C$_2$MgN$_2$Ti$_3$ (space group P$\bar{3}$m1, #164), single copper impurity atom; r2SCAN; solution energy of Cu: 2.96 eV; heat of solution of copper at its solubility limit: 3.08 eV; Cu solute misfit volume ΔV: 10.2 Å3; enthalpy of solution at saturation relative to that from the pure element: 0.11 eV
CNNbSc (space group R3m, #160), single copper impurity atom; r2SCAN; solution energy of Cu: 2.29 eV; heat of solution of copper at its solubility limit: 2.29 eV; Cu solute misfit volume ΔV: 0.3 Å3; enthalpy of solution at saturation relative to that from the pure element: 0.00 eV
B$_6$Ti$_5$ (space group Cmmm, #65), single copper impurity atom; PBEsol; solution energy of Cu: 1.80 eV; heat of solution of copper at its solubility limit: 1.95 eV; Cu solute misfit volume ΔV: 8.5 Å3; enthalpy of solution at saturation relative to that from the pure element: 0.15 eV
ScHf4C4N (space group I4/mmm), dilute Cu solute; r2SCAN; solution energy of Cu: 1.56 eV; heat of solution of copper at its solubility limit: 1.88 eV; Cu solute misfit volume ΔV: 10.8 Å3; enthalpy of solution at saturation relative to that from the pure element: 0.32 eV
TaMoC (space group P-3m1), dilute Cu solute; PBEsol; solution energy of Cu: 2.10 eV; heat of solution of copper at its solubility limit: 2.10 eV; Cu solute misfit volume ΔV: -1.2 Å3; enthalpy of solution at saturation relative to that from the pure element: 0.00 eV
C$_5$HfScW$_3$ (space group Pmm2, #25), single copper impurity atom; r2SCAN; solution energy of Cu: 3.38 eV; heat of solution of copper at its solubility limit: 3.38 eV; Cu solute misfit volume ΔV: 8.4 Å3; enthalpy of solution at saturation relative to that from the pure element: 0.00 eV
ZrTa2C3 (space group C2/c), dilute Cu solute; r2SCAN; solution energy of Cu: 2.82 eV; heat of solution of copper at its solubility limit: 2.82 eV; Cu solute misfit volume ΔV: 8.6 Å3; enthalpy of solution at saturation relative to that from the pure element: 0.00 eV
C$_4$NTi$_4$W (space group P6$_3$/mmc, #194), single copper impurity atom; r2SCAN; solution energy of Cu: 3.11 eV; heat of solution of copper at its solubility limit: 3.11 eV; Cu solute misfit volume ΔV: 1.1 Å3; enthalpy of solution at saturation relative to that from the pure element: 0.00 eV
ZnCo2N2 (space group P-3m1), dilute Cu solute; r2SCAN; solution energy of Cu: 0.41 eV; heat of solution of copper at its solubility limit: 0.61 eV; Cu solute misfit volume ΔV: -0.9 Å3; enthalpy of solution at saturation relative to that from the pure element: 0.20 eV
HfRe2 (space group P63/mmc), dilute Cu solute; r2SCAN; solution energy of Cu: 0.05 eV; heat of solution of copper at its solubility limit: 0.29 eV; Cu solute misfit volume ΔV: -3.4 Å3; enthalpy of solution at saturation relative to that from the pure element: 0.23 eV
C$_3$Hf$_3$NTa (space group Pm$\bar{3}$m, #221), single copper impurity atom; r2SCAN; solution energy of Cu: 2.82 eV; heat of solution of copper at its solubility limit: 2.82 eV; Cu solute misfit volume ΔV: -1.3 Å3; enthalpy of solution at saturation relative to that from the pure element: 0.00 eV
ditantalum silicide (Ta$_2$Si) (space group I4/mcm, #140), single copper impurity atom; PBEsol; solution energy of Cu: -0.37 eV; heat of solution of copper at its solubility limit: -0.17 eV; Cu solute misfit volume ΔV: -0.7 Å3; enthalpy of solution at saturation relative to that from the pure element: 0.20 eV
TiVB2C (space group R3m), dilute Cu solute; r2SCAN; solution energy of Cu: 2.15 eV; heat of solution of copper at its solubility limit: 2.15 eV; Cu solute misfit volume ΔV: 9.0 Å3; enthalpy of solution at saturation relative to that from the pure element: 0.00 eV
N$_{17}$Ta$_{18}$ (space group P$\bar{6}$m2, #187), single copper impurity atom; r2SCAN; solution energy of Cu: 1.85 eV; heat of solution of copper at its solubility limit: 1.85 eV; Cu solute misfit volume ΔV: -2.3 Å3; enthalpy of solution at saturation relative to that from the pure element: 0.00 eV
N$_3$Nb$_2$Ta (space group P$\bar{6}$m2, #187), single copper impurity atom; r2SCAN; solution energy of Cu: 2.41 eV; heat of solution of copper at its solubility limit: 2.41 eV; Cu solute misfit volume ΔV: -2.5 Å3; enthalpy of solution at saturation relative to that from the pure element: 0.00 eV
C$_{11}$Ta$_9$Zr$_4$ (space group P$\bar{1}$, #2), single copper impurity atom; r2SCAN; solution energy of Cu: 3.12 eV; heat of solution of copper at its solubility limit: 3.12 eV; Cu solute misfit volume ΔV: 8.1 Å3; enthalpy of solution at saturation relative to that from the pure element: 0.00 eV
Co$_3$Fe$_4$V (space group R$\bar{3}$m, #166), single copper impurity atom; r2SCAN; solution energy of Cu: 0.06 eV; heat of solution of copper at its solubility limit: 0.06 eV; Cu solute misfit volume ΔV: -2.7 Å3; enthalpy of solution at saturation relative to that from the pure element: 0.00 eV
dichromium boride (Cr$_2$B) (space group I4/mcm, #140), single copper impurity atom; r2SCAN; solution energy of Cu: 1.20 eV; heat of solution of copper at its solubility limit: 1.20 eV; Cu solute misfit volume ΔV: 0.6 Å3; enthalpy of solution at saturation relative to that from the pure element: 0.00 eV
Mn5Co3B32 (space group P2/m), dilute Cu solute; r2SCAN; solution energy of Cu: 1.57 eV; heat of solution of copper at its solubility limit: 1.57 eV; Cu solute misfit volume ΔV: 5.2 Å3
Sc3Ti3N5 (space group Cm), dilute Cu solute; r2SCAN; solution energy of Cu: 3.23 eV; heat of solution of copper at its solubility limit: 3.30 eV; Cu solute misfit volume ΔV: -1.1 Å3; enthalpy of solution at saturation relative to that from the pure element: 0.07 eV
C$_4$NbTi$_2$W (space group I$\bar{4}$m2, #119), single copper impurity atom; r2SCAN; solution energy of Cu: 2.23 eV; heat of solution of copper at its solubility limit: 2.23 eV; Cu solute misfit volume ΔV: 9.0 Å3; enthalpy of solution at saturation relative to that from the pure element: 0.00 eV
C$_3$NZr$_4$ (space group Pm$\bar{3}$m, #221), single copper impurity atom; r2SCAN; solution energy of Cu: 1.92 eV; heat of solution of copper at its solubility limit: 2.00 eV; Cu solute misfit volume ΔV: 9.2 Å3; enthalpy of solution at saturation relative to that from the pure element: 0.08 eV
C$_7$Nb$_8$Zr$_3$ (space group P$\bar{3}$m1, #164), single copper impurity atom; r2SCAN; solution energy of Cu: 2.79 eV; heat of solution of copper at its solubility limit: 2.83 eV; Cu solute misfit volume ΔV: -2.9 Å3; enthalpy of solution at saturation relative to that from the pure element: 0.04 eV
MoTaW (space group I4mm, #107), single copper impurity atom; r2SCAN; solution energy of Cu: 1.82 eV; heat of solution of copper at its solubility limit: 1.82 eV; Cu solute misfit volume ΔV: -2.0 Å3; enthalpy of solution at saturation relative to that from the pure element: 0.00 eV